Calculated properties

crystal	space group	system	theory	remark	result
the aqueous cleavage of the Si-N bond of Si(NH2)3-N(SiH3)2 (a cluster model of silicon nitride) by H2SO4	-	3 further explicit waters, etchant at 1 mol/L, its parts already together, associative path	ωB97M-V/SMD//B3LYP-D4	this method missed its lab check; the change with temperature is unreliable; probably overstates the barrier, as another protonated group would leave first; ωB97M-V's Si-N barriers are far below those from measured etch rates	Gibbs free energy barrier at 80 °C (largest rise from the reactants or any preceding minimum) 84.9 kJ mol⁻¹; log₁₀(k_TST/s⁻¹) per bond (80 °C, [preassociated etchant] = 1 M) 0.3; Gibbs free energy barrier at 160 °C (largest rise from the reactants or any preceding minimum) 87.5 kJ mol⁻¹; log₁₀(k_TST/s⁻¹) per bond (160 °C, [preassociated etchant] = 1 M) 2.4
the gas-phase dissociative electron attachment e⁻ + ScH(vinyl)2 → ScH(vinyl)⁻ + C2H3	-	-	r2SCAN-D4//ωB97X-D3(BJ)	not checked against measurements	minimum energy thermochemically required for the reaction at 0 K 2.78 eV
gaseous CoCl2(PMe3)	-	name: dichloro(trimethylphosphine)cobalt	B2GP-PLYP-D3(BJ)//ωB97X-D3(BJ)	not checked against measurements	vertical IP 8.80 eV; VEA 1.81 eV; adiabatic electron affinity 2.10 eV; vertical detachment energy of the anion 2.41 eV
In-Ga-Zn oxide (amorphous, 2:1:1 metal atomic ratio)	-	O atom (bonded to 3 In and 1 Ga; 2.90 Å from the defect) at an O vacancy holding one H (charge +1; as H on metal; the missing O was bonded to 4 In; nearest metals In at 2.0 Å, In at 2.3 Å, In at 2.5 Å, In at 2.7 Å and In at 3.6 Å)	HSE06 on r2SCAN geometries	such values missed their lab check; a learned potential made the glass	oxygen-17 quadrupolar coupling C_Q 2.68 MHz
Ge_Mo point defect in suspended monolayer 2H-MoTe2	-	-	r2SCAN+rVV10	-	stable charge state at midgap Fermi level 0.00 e
(010)-oriented YF3 surface	-	ligand transfer F* + Al(CH3)3 → CH3* + AlF(CH3)2, which hands CH3 to a top Y atom (originally bonded to 8 F), 1.66 nm² surface cell	rev-vdW-DF2//r2SCAN+rVV10	not checked against measurements	pre-reaction adsorption energy, negative for a bound state -0.93 eV; energy change of reaction, separated reactants to products after desorption 0.77 eV; energy change from the separated reactants to the products as adsorbed, desorption not included -0.80 eV; energy to desorb the gaseous product 1.57 eV
reaction Ti(N(CH3)2)2Cl* + Al(CH3)2Cl2* → Ti(N(CH3)2)2(CH3)Cl* + Al(CH3)Cl2* on Al-terminated Al3Ti(110)	-	-	harmonic transition-state theory on r2SCAN+rVV10//rev-vdW-DF2	the same calculation in rev-vdW-DF2 missed its lab check on barriers; only an estimate, as no saddle converged	lg(kf/s⁻¹) at 200 °C, site-normalised, unit coverages -2.9; lg(kf/s⁻¹) at 300 °C, site-normalised, unit coverages -0.5; lg(kf/s⁻¹) at 400 °C, site-normalised, unit coverages 1.3; log10(k_rev/s⁻¹) at 300 °C, per site at unit coverages -0.9
beta-Si3N4	P63/m	C on Si's site next to Mg on Si's site, charge -2, atom: N with 1 C at 1.32 Å, 1 Si at 1.72 Å and 1 Mg at 2.02 Å, 1.3 Å from the defect	HSE06 ΔSCF on r2SCAN geometries	such values missed their lab check	ΔEB(N 1s) relative to the same site in the perfect lattice -1.08 eV; N 1s binding energy minus its site-averaged value in the defect-free lattice -0.98 eV
Sc9Ni5Ge8	Immm, no. 71	crystal structure from r²SCAN, cell edges a, b, c in order of increasing length	LAK	-	ballistic conductance per unit area across the (111) plane 0.390 ×10¹⁵ S/m²
Al(N(CH3)2)2* + ScCl3* → Al(N(CH3)2)2Cl* + ScCl2* on the Al/Sc-terminated Al3Sc(111) surface	-	-	rev-vdW-DF2	this method missed its lab check	activation barrier with respect to the separately adsorbed reactants 0.95 eV
Ru (ruthenium)	P63/mmc, no. 194	freestanding 1.22 nm (11-20) film, thickness of 9 atomic planes	PBEsol on rescaled r2SCAN geometries	functionals differ widely on its moments	largest local magnetic moment on any atom 0.00 μB
α-cristobalite SiO2(101) with 4.9 single Si-OH groups per nm²	-	reaction O-WF5* + H2O + H2O → O-WF4(OH)* + HF + H2O (co-reactant's ligand exchange; following O-H* + WF6 → O-WF5* + HF; the grafted W is bonded to one O of the surface), 1.63 nm² surface cell	transition-state theory on ωB97M-V//r2SCAN+rVV10	r2SCAN+rVV10 missed its lab check on barriers; the products lie above the transition state	log10 k_ads→TS (k in s⁻¹) at 100 °C 0.6; log10 k_ads→TS (k in s⁻¹) at 200 °C 3.0; log10 k_ads→TS (k in s⁻¹) at 300 °C 4.5; log10 k_ads→TS (k in s⁻¹) at 400 °C 5.5
gaseous Rh(acac)	-	name: (acetylacetonato)rhodium	B2GP-PLYP-D3(BJ)//ωB97X-D3(BJ)	a ground state's spin is unsure	S–T gap E_triplet − E_singlet (without ZPVE) -0.03 eV
scission of CCN* into C2* and N* on the (011) face of IrSi terminated by Si (axes b < a < c)	-	-	rev-vdW-DF2	a much lower path may exist	TS C···N distance (bond cleavage) 2.06 Å; ν‡ (magnitude of the imaginary frequency, fixed slab) 454 1/cm; net QTAIM charge on the adsorbate in the transition state -1.53 e; change in forward activation energy on including zero-point energy -0.06 eV
gas-phase dissociation GaCl2(dmp)⁻ (rearranged) → GaCl(dmp) + Cl⁻	-	dmp: 3-dimethylaminopropyl	ωB97M-V//ωB97X-D3(BJ)	not checked against measurements	fragmentation energy at 0 K 1.23 eV
CaSi2 (calcium disilicide)	R-3m, no. 166	Si_Ca-V_Ca pair	RPBE + transition-state theory with r2SCAN vibrations	the same calculation in r2SCAN missed its lab check on diffusion in compounds; a lower path may exist	log10 D_defect (cm²/s) at 300 °C, in-plane (⊥ c) -8.8
bcc molybdenum	-	Ga_Mo	PBEsol	this method missed its lab check	isotropic elastic dipole (positive for lattice expansion) -2.3 eV
first reaction intermediate formed when the HF2⁻ ion cleaves the Si-O bond of Si(OH)F2-OSiH3 (a model cluster for SiO2) in aqueous solution	-	4 further explicit waters, etchant at 1 mol/L, associative path; at this point: adduct	ωB97M-V/SMD//B3LYP-D4	-	Wiberg bond index of the Si–O bond to the leaving group 0.64; intrinsic atomic orbital partial charge on the central silicon atom 1.99 e; IAO charge on the leaving O -1.01 e
gaseous Mn(MeCp)(CO)	-	name: carbonyl(methylcyclopentadienyl)manganese	ωB97X-D3(BJ)	-	net Hirshfeld charge on the Mn atom 0.24 e; total Hirshfeld charge of the CH₃C₅H₄ fragment -0.11 e; Hirshfeld charge on the CO ligand -0.13 e; Mn Hirshfeld spin population 4.02; Hirshfeld spin on the C₅H₄Me ligand 0.20; sum of Hirshfeld spin populations on C and O of the carbonyl ligand -0.22
the reaction hfac* + HI* → Hhfac* + I* on Rh(111)	-	Hhfac: hexafluoroacetylacetone (enol), hfac: hexafluoroacetylacetonate	rev-vdW-DF2	not checked against measurements	reaction energy at infinite separation of the adsorbed species -1.96 eV
polar orthorhombic HfO2 (space group 29) with cation-site Sc at 6.25% and compensating O vacancies on 1.56% of the O sublattice	-	relaxed lattice parameters and positions (zero stress), one Hf30Sc2O63 SQS, no configurational averaging	HSE06	not checked against measurements	average high-frequency dielectric constant ε∞ 4.38
B in place of one Ta atom 3.3 Å below the Si-terminated TaSi2(10-12) surface	-	B relaxes off the site	BEEF-vdW on rescaled rev-vdW-DF2 geometries	the same calculation in rev-vdW-DF2 missed its lab check on pure metals; metastable, as the impurity lies lower away from the site	substitutional incorporation energy (B source: gaseous BH3 minus 3/2 H2, Ta sink: crystalline Ta) 2.95 eV
the gas-phase ion-pair formation e⁻ + Si(O)HBr → Si(O)H⁺ (rearranged) + Br⁻ + e⁻	-	-	PBE0-D3(BJ)//ωB97X-D3(BJ)	not checked against measurements	minimum energy thermochemically required for the reaction at 0 K 6.84 eV
amorphous HfO2 film surface carrying 6.7 fluorine atoms per nm²	-	reaction Hf* + 4 F* + 2 CH3OH(g) → Hf vacancy + HfF2(OCH3)2(g) + 2 HF(g) at a top Hf atom (originally bonded to 5 F and 1 O), 1.19 nm² surface cell	RPBE//r2SCAN+rVV10	r2SCAN+rVV10 missed its lab check on which materials etch; one patch of a glass that a learned potential made; the surface is metastable, as it has a lower form	overall reaction energy per removed atom 2.43 eV
reaction C2H5* → C2H4* + H* on Si-terminated ZrSi2(021) (axes c < a < b)	-	-	harmonic transition-state theory on RPBE//rev-vdW-DF2	-	log10(kf/s⁻¹) at 200 °C -4.3; log10(kf/s⁻¹) at 300 °C -1.4; log10(kf/s⁻¹) at 400 °C 0.7; log10(k_rev/s⁻¹) at 300 °C, per site at unit coverages 2.3
gaseous AgCl(NH3)	-	name: amminechlorosilver	r2SCAN-D4//ωB97X-D3(BJ)	not checked against measurements	vertical IP 9.06 eV; AIE 9.06 eV; VEA 0.49 eV; adiabatic electron affinity for forming the anion as weakly bound fragments 0.59 eV; vertical detachment energy (VDE) of the anion as a loosely bound fragment complex 1.97 eV
SrAlSi	P-6m2, no. 187	r2SCAN-optimized geometry	HSE06 + Boltzmann transport with a constant mean free path	not checked against measurements	three-axis-averaged transverse orbital Δρ/ρ(0) at Bℓ = 100 T nm (ℓ the mean free path) 0.48 %; three-axis-averaged transverse orbital Δρ/ρ(0) at Bℓ = 1000 T nm (ℓ the mean free path) 24 %; longitudinal orbital MR ratio [ρ(B) − ρ(0)]/ρ(0) at Bℓ = 100 T nm, three-axis mean 0.23 %; longitudinal orbital MR ratio [ρ(B) − ρ(0)]/ρ(0) at Bℓ = 1000 T nm, three-axis mean 12 %
GaN	P63mc	interstitial F at the threading mixed (a+c) dislocation, Burgers vector 1/3⟨11-23⟩, line along [0001], glide plane (1-100), lowest core structure found, one defect per 10.4 Å of line	dielectric-dependent r2SCAN hybrid on r2SCAN geometries	the same calculation in r2SCAN missed its lab check in Si; the core shifts or is rebuilt, so it depends on the defects' spacing; may not be converged with the cell's size	binding energy to the dislocation (positive = attractive) for a mid-gap Fermi level, charge state 0 at the core and -1 in the bulk 3.73 eV
InGaZnO4	P2/m	Al on Ga's site next to interstitial H, Ga and Zn ordered in rows, charge +1, C1 but nearly Cs symmetry, local vibrational mode: the 3rd highest of 4	r²SCAN	its lab check passed, but had no case like this; may lie within the host's longitudinal optical band	mode frequency (harmonic) 739 1/cm; harmonic vibrational frequency of the deuterated defect (H → D) 736 1/cm
polar orthorhombic (Pca21) ZrO2 with Y on 6.25% of the cation sites and compensating vacancies on 1.56% of the O sites	-	stress-free, one quasi-random Zr30Y2O63 cell, single domain, axis 1 the long one and 3 along the polarization as counted from fluorite	LDA	not checked against measurements	elastic tensor component C11 380 GPa; elastic tensor component C22 382 GPa; elastic tensor component C33 371 GPa; elastic tensor component C23 133 GPa; elastic tensor component C13 131 GPa; elastic tensor component C12 163 GPa
the gas-phase dissociative ionization e⁻ + CoCl3 → CoCl2⁺ + Cl + 2 e⁻	-	-	PBE0-D3(BJ)//ωB97X-D3(BJ)	not checked against measurements	minimum energy thermochemically required for the reaction at 0 K 12.33 eV
the reaction CHNH* → HCN* + H* on Al-terminated Al3Ta(110)	-	-	r2SCAN+rVV10//rev-vdW-DF2	not checked against measurements	reaction energy at infinite separation of the adsorbed species 0.56 eV